Crystal; Space group; System; Method; Remark; Result
Ru(C2H5)Cp(CO)2 adsorbed on Ru(0001) precovered with 5.0 C2H5 per nm²; -; 1.59 nm² cell; rev-vdW-DF2; "this method missed its lab check on clean surfaces; the layer rearranges into a higher form than its reference, and a lower one may exist; the search may have missed a lower arrangement of the layer; it binds differently on the clean surface"; adsorption energy relative to that on the clean surface (positive = destabilized) 1.68 eV
the gas-phase reaction Al(N(CH3)2)I2 → Al(N(CH3)2)I + I; -; -; a collision-limit estimate on r2SCAN-D4//PBE0-D3(BJ) with Lindemann falloff; not checked against measurements; log10 of the upper limit to the rate constant in s⁻¹ at 300 °C in 100 Pa of N2 -12.8
Al in place of Hf paired with a vacancy of O at the 180° domain wall on (010) in polar orthorhombic (Pca21) Hf0.5Zr0.5O2; -; with the tetragonal pattern reversed and the polar layers in register, which is locally Pbca, cations ordered in planes that alternate along c, charge +1, defect at (0, 0, 0) and (0.25, -0.25, -0.25) of the non-polar parent's cell, 3-fold O site, one defect per 53 Å² of wall, wall moving with oxygen crossing the cation plane; HSE06 on r2SCAN+rVV10 geometries; "not checked against measurements; a well on the path isn't counted; uncorrected for its images' field, which can attract the wall"; "Ea for domain-wall motion past the defect (overall, easy direction) 1.051 eV; overall energy barrier for the domain wall to pass the defect, harder direction 1.760 eV"
MoO2Cl2 adsorbed on the bare (111) facet of Cu; -; coverage 1.14 per nm², intact; RPA@PBEsol//r2SCAN+rVV10; "not checked against measurements; partly dissociated, with a bond stretched by over 18%; at best metastable, as a reacted form is lower in r2SCAN+rVV10"; ΔE_ads (negative means binding) -1.09 eV
CH2-bridged OSG (SiCOH) with CH2 at 25% of the bridging sites (modeled as Si32C16O48H32); -; reaction Si-C + H2O → Si-OH + H-C of one molecule with one Si-C bond, at one 1.86 Å bond picked as typical, with the attacked Si bonded to 3 O and 1 C, and the leaving C to 2 H and 2 Si at angles of 106°, 109° and 117° to the bond, in the product; r2SCAN+rVV10; the glass is a bond-switching model; "Si–C distance (attacked atom to leaving atom) 3.26 Å; r(Si_attacked–O_molecule) 1.63 Å; O(molecule)–H(transferred) distance 2.36 Å; d(C_leaving–H_transferred) 1.09 Å"
perovskite-phase SrTiO3; -; (001) film at +2% biaxial strain, space group Ima2, pseudocubic axes a ≤ b, single domain at 0 K and fixed strain; r2SCAN+rVV10 with PBEsol's Born charges and ε∞; "this method missed its lab check; the cell is polar, so this may be a frozen ferroelectric's response; omits the quantum motion that keeps real SrTiO3 non-polar"; "relative permittivity normal to the film between −1 and +1 MV/cm 90.6; P(1 MV/cm) − P(0) along the film normal 7.93 μC cm⁻²; energy stored per unit volume at a through-thickness field of 1 MV/cm 3.81 J/cm³"
Fe single atom on a free-standing 1H-MoSe2 monolayer with a single O-for-Se substitution in the top Se layer; -; where it lands from above; r2SCAN+rVV10; -; "Bader charge of Fe 0.63 e; Fe magnetic moment (Hirshfeld) 3.58 μB; M_tot 4 μB; closest Fe–O distance 2.00 Å; closest Fe–Se distance 2.44 Å; closest Fe–Mo distance 2.68 Å"
a-InGaZnO (In:Ga:Zn = 3:1:1); -; "O atom (bonded to 3 In and 1 Zn; 3.53 Å from the defect) at an O vacancy holding one H (charge +1; as H on metal; the missing O was bonded to 3 In and 1 Ga; nearest metals Ga at 2.0 Å, In at 2.3 Å, In at 2.4 Å, In at 2.5 Å and In at 2.9 Å)"; LAK on r2SCAN geometries; "such values missed their lab check; a learned potential made the glass"; nuclear quadrupole coupling constant C_Q of ¹⁷O 2.13 MHz
Mo(110) slab, initially bare, with N surface coverage of 3.6 atoms per square nanometre; -; reaction N(g) → N(surface), 0.84 nm² cell; rev-vdW-DF2//r2SCAN+rVV10; r2SCAN+rVV10 missed its lab check; mean energy change of the reaction on going from zero to this coverage -7.04 eV
P21/c monoclinic HfO2 with 6.25% Gd and 3.12% Ti cation-site substitution and 1.56% compensating O-site vacancies; -; stress-free, one quasi-random Hf29Gd2TiO63 cell; HSE06 on r2SCAN+rVV10 geometries; "not checked against measurements; 4f levels left out"; "highest occupied state relative to that of the ferroelectric Pca2_1 phase (anion alignment) 0.02 eV; conduction-band offset relative to the polar Pca21 phase (anion-aligned) 0.00 eV"
gas-phase addition pathway from OsO4 + H2 to OsO2(OH)2; -; -; transition-state theory with Eckart tunneling on PW6B95-D3(BJ)//ωB97X-D3(BJ); "not checked against measurements; may be far slower at low pressure"; "log10 k_HPL at 100 °C (k in cm³/molecule/s) -25.7; log10 k_HPL at 200 °C (k in cm³/molecule/s) -22.8; log10 k_HPL at 300 °C (k in cm³/molecule/s) -20.9; log10 k_HPL at 400 °C (k in cm³/molecule/s) -19.5"
amorphous In-Ga-Zn oxide (In:Ga:Zn = 2:1:2); -; "O atom (bonded to 3 In and 1 Ga; 3.11 Å from the defect) at an O vacancy (charge 0; the missing O was bonded to 2 In and 2 Zn; nearest metals In at 2.0 Å, In at 2.2 Å, Zn at 2.6 Å, Zn at 3.1 Å and In at 3.7 Å)"; HSE06 on r2SCAN geometries; "such values missed their lab check; a learned potential made the glass; it may ionize in a larger cell"; nuclear quadrupole coupling constant C_Q of ¹⁷O 3.13 MHz
nitrogen substituting for oxygen in amorphous InGaZnO4 generated with a cooling rate of 270 K/ps; -; at an O site originally bonded to Ga at 1.82 Å, In at 2.13 Å, In at 2.18 Å; HISS; "a learned potential made the glass; not checked against measurements, and a related check on crystals missed; a single hole may be bound too weakly; one site in one model"; "donor level (0/+) below Ec 1.50 eV; acceptor level (-/0) below Ec 0.63 eV; donor level (0/+) above Ev 1.68 eV; acceptor level (-/0) above Ev 2.55 eV"
ZnO (P63mc) with Sc on 6.25% of the Zn sites (2.6×10²¹ cm⁻³); -; periodic array of neutral dopants, at the undoped r2SCAN lattice, no spin-orbit coupling; r²SCAN; the same calculation in HSE06 missed its lab check; "c-axis optical effective mass of the undoped host at the same electron density in the rigid-band approximation 0.570 m0; optical effective mass normal to c of the undoped host at the same electron density in the rigid-band approximation 0.592 m0"
zinc blende ZnO with Ca on 4.17% of the cation sites; -; stress-free, one quasi-random Zn46Ca2O48 cell; r2SCAN+rVV10; -; "effective CN of Zn 4.0; mean bond length around Zn 1.968 Å; effective CN of Ca 4.0; mean bond length around Ca 2.189 Å; effective CN of O 3.9; mean bond length around O 1.972 Å"
a-HfO2 (6.7 OH/nm²); -; "reaction O-[C3H9Si]* + Hf(NMe2)4 → O-Hf(NMe2)3* + [C3H9Si]NMe2 (Hf(NMe2)4 = tetrakis(dimethylamido)hafnium) at a full inhibitor layer of hexamethyldisilazane (bound by SiMe3(NHSiMe3) + H* → SiC3H9* + SiC3H11N; 2.5 per nm²), 1.19 nm² cell"; r2SCAN+rVV10; "not checked against measurements; one patch of a glass that a learned potential made; other bonds change too"; "E(adsorbed products) − E(separated reactants) -0.33 eV; E(separated products) − E(separated reactants) -0.22 eV"
surface reaction COH(ads) → OH(ads) + C(ads) on Si-terminated MnP-type RhSi(011) (indexed with b < a < c); -; -; RPBE//rev-vdW-DF2; -; activation barrier relative to the adsorbed reactant 1.01 eV
silanol-terminated SiO2 (α-cristobalite, (101) face) with 4.9 single ≡Si–OH sites per nm²; -; "Hf atom (in a molecule with no bond to the surface; bonded to O and 11 C) of intact adsorbed Hf(MeCp)2Me(OMe), coverage 0.61 per nm²"; HSE06 ΔSCF on r2SCAN+rVV10 geometries; "not checked against measurements; less sure for a transition metal in a compound"; core-level Hf 4f7/2 binding-energy shift (relative to Hf bonded to O and 11 C in gaseous Hf(MeCp)2Me(OMe)) 0.34 eV
bare TiN(100); -; "reaction C5H13O2Si* → C3H7* + C2H6O2Si* at a full inhibitor layer of trimethoxy(propyl)silane (bound by Si(nPr)(OMe)3 → SiC5H13O2* + CH3O*; 1.7 per nm²), 1.78 nm² cell"; rev-vdW-DF2//r2SCAN+rVV10; "r2SCAN+rVV10 missed its lab check on layers' densities and losses; the products may lie far above their lowest places"; reaction energy with products adsorbed 1.52 eV
the Al-terminated θ-CuAl2(110) / about 5 Å of melt-quenched TiN / Al-terminated θ-CuAl2(110) junction; -; the lowest in energy of 3 small samples, listed from the bottom up, close-packed rows parallel; RPBE; "the same calculation in r2SCAN missed its lab check; a learned potential made the glass; the film has reacted with the leads"; "rigid W_sep at the weakest rigid cut 2.06 J m-2; work of separation with relaxation, at the weakest rigid cut 1.96 J m-2; rigid work of separation (between the lower CuAl2 and the TiN) 2.38 J/m²; rigid work of separation (between the TiN and the upper CuAl2) 2.25 J/m²"
β-trisilicon tetranitride; -; P_Si, net spin 0 μB at charge -1 and 1 μB at charge -2; HISS; "it has rearranged away from the named sites; one charge is never the lowest (negative U)"; "mass-weighted displacement ΔQ between charge states -1 and -2 3.00 amu^½ Å; maximum ionic displacement between the -1 and -2 charge states 0.44 Å"
L10 PdZn; P4/mmm; -; r2SCAN+SOC; not checked against measurements; "electron-phonon coupling strength λ 0.178; λtr (∥ a) 0.178; transport electron-phonon coupling strength λtr for current along c 0.214; logarithmic average phonon frequency ω_log 13.2 meV"
Σ3 CSL asymmetric tilt boundary in bcc W (GB planes (44-5) and (-2-27), rotation axis [1-10]); -; -; LAK + Landauer transport; the same calculation in r2SCAN missed its lab check; "ASR (area-specific resistance) 1.35 fΩ m²; mean probability of electron backscattering into the (44-5) grain for incidence from that grain 49.4 %; mean probability of electron backscattering into the (-2-27) grain for incidence from that grain 51.0 %; Landauer G/A 0.3717 ×10¹⁵ S/m²"
RuTi; #221; cobalt diffusing by the vacancy mechanism, on Ru's site, paired with a vacancy of Ru; PBEsol on r2SCAN geometries; -; Co magnetic moment in the lowest-energy configuration 0.0 μB
a-InZnO (In:Zn = 1:2); -; "O atom (bonded to 3 In and 1 Zn; to 2 In and 1 Zn without the defect; 2.65 Å from the defect) at an O vacancy (charge +2; the missing O was bonded to 2 In and 2 Zn; nearest metals In at 2.2 Å, Zn at 2.3 Å, Zn at 2.4 Å, In at 2.6 Å and Zn at 3.4 Å)"; r²SCAN; "not checked against measurements; a learned potential made the glass; includes a lasting rearrangement of the glass; without the cell's charged background, about 0.2 eV higher per unit of positive charge; with the core hole its sign may differ"; "initial-state contribution to the O 1s binding energy shift from the average over O atoms in the defect-free film 0.47 eV; initial-state O 1s core-level binding energy shift relative to the same atom in the defect-free structure 0.69 eV"
Sigma 3 (11-1)/(-1-15)[1-10] asymmetrical tilt GB in MgO with the NaCl structure; -; -; r²SCAN; not checked against measurements; "GBE (grain boundary energy) 2.567 J m-2; V_exc/A 0.88 Å"
CHCCHCC on Al/Ni-terminated NiAl(110); -; -; rev-vdW-DF2; -; "total net Bader charge summed over the adsorbate atoms -2.12 e; adsorption-induced work function change at a coverage of one adsorbate per 0.94 nm² -0.47 eV; highest harmonic vibrational frequency of the adsorbate 3018 1/cm"
W(110)/amorphous SiO2/W(110) with an excess of 1.8 O atoms nm⁻²; -; "O atom (bonded to 1 Si at 1.61 Å and 1 W at 1.95 Å with an angle of 135°; 2.2 Å into the amorphous SiO2 from the electrode's outer plane) in a stack"; r2SCAN ΔSCF; "atoms' shifts narrowly missed their lab check; one small model of the interface; the stack has a lower, rebuilt form; the shift's zero is unsure by a few tenths of an eV"; O 1s peak shift toward higher binding energy from the average position in a-SiO2 at 3 to 5.5 Å from the metal surface -1.68 eV
Ti2InN MAX phase; -; r2SCAN structure; LAK + Boltzmann transport with a constant mean free path; not checked against measurements; "transverse orbital magnetoresistance ratio averaged over three axes for field times mean free path of 100 T nm 1.2 %; transverse orbital magnetoresistance ratio averaged over three axes for field times mean free path of 1000 T nm 38 %; longitudinal orbital MR (three-axis average, field × mean free path = 100 T nm) 0.41 %; longitudinal orbital MR (three-axis average, field × mean free path = 1000 T nm) 9.2 %"
OH-covered Cu2O(100) (5.6 bridging OH per nm²), a model for native Cu oxide; -; "reaction O-H* + MoCl5 → O-MoCl4* + HCl at a full inhibitor layer of (dimethylamino)trimethylsilane (bound by SiMe3(NMe2) + H* → SiC3H9* + C2H7N; 2.8 per nm²), 1.43 nm² cell"; HSE06-D3(BJ)//r2SCAN+rVV10; "not checked against measurements; an unconfirmed saddle"; "ΔETS (vs. separated reactants) 1.43 eV; change in transition-state energy on inhibition, inhibited minus uninhibited, most favourable site on each surface 3.44 eV"
a-Al2O3 (7.2 OH/nm²); -; "reaction [C2H5S]* + Mo(CO)6 → [C2H5S]Mo(CO)5* + CO at a full inhibitor layer of ethanethiol (bound by EtSH + OH* → C2H5S* + H2O; 4.5 per nm²), 1.11 nm² cell, gas at 10 Pa"; transition-state theory on rev-vdW-DF2//r2SCAN+rVV10; "not checked against measurements; one patch of a glass that a learned potential made; the slab has a lower form; with estimated vibrations"; "Ea(from adsorbed state, 250 °C) in the Arrhenius rate law 1.21 eV; log10 of the forward rate constant from the adsorbed state (s⁻¹) at 250 °C 1.2; lg(k_rev/s⁻¹), T = 250 °C 8.5; log10 γ (γ = reaction probability per collision) at 250 °C -12.8"
gas-phase dissociative electron attachment e⁻ + Ta(NMe2)5 → Ta(NMe2)4 + NMe2⁻; -; -; PBE0-D3(BJ)//ωB97X-D3(BJ); not checked against measurements; thermodynamic threshold (T = 0 K) 2.32 eV